Calculated properties

crystal & system & functional & remark & result \\
\hline
appearance of I⁺ from gaseous CoI3 under electron impact (co-products: CoI2 + 2 e⁻) & - & r2SCAN-D4//ωB97X-D3(BJ) & not checked against measurements; includes a large, rough spin-orbit shift & reaction threshold energy from thermochemistry at 0 K 11.96 eV \\
B3 aluminum phosphide & C replacing Al, charge +1, defect conc. 1E20 cm-3, w/o free-carrier scattering & r2SCAN + T-matrix and Boltzmann transport & this method missed its lab check on dopants that give free carriers; the defect's scattering is probably a little low & phonon thermal conductivity degradation (T = 300 K) 39 %; increase in inverse thermal conductivity at 300 K 6.1 m K/kW \\
beta-silicon nitride & interstitial Mg, in the q = +2 charge state & DFT-r2SCAN & rough, as an atom is too loosely held to be harmonic & Mg self-force constant along the softest principal axis 1.9 eV/Å²; middle eigenvalue of the on-site force-constant matrix of Mg 6.9 eV/Å²; Mg self-force constant along the stiffest principal axis 6.9 eV/Å² \\
wurtzite ZnO & (0001) film at +3% biaxial strain & r2SCAN+rVV10 & not checked against measurements & unit-cell edge length a 3.322 angstrom; lattice constant c 5.020 angstrom \\